Formula; Space group; Functional; Mean electron effective mass [electron masses]
TiSiO4; Cmmm, orthorhombic; DFT (r2SCAN); 0.92
Na2SrI4 (sodium strontium iodide); C2/m, monoclinic; DFT (r2SCAN); 0.63
Ba2GaO3Br; P4/nmm, tetragonal; hybrid DFT (HSE06); 0.37
Ge2ClF5; I4mm, tetragonal; hybrid DFT (HSE06); 0.53
In2GaSe3; C2/m; r2SCAN+rVV10; 0.20
Ag2CdSiS3Te; Cm, monoclinic; DFT (r2SCAN); 0.19
MgCd4S2Se3; R3m; DFT-PBEsol; 0.10
HfSn3S3Se5; P3m1, trigonal; DFT (LDA); 0.45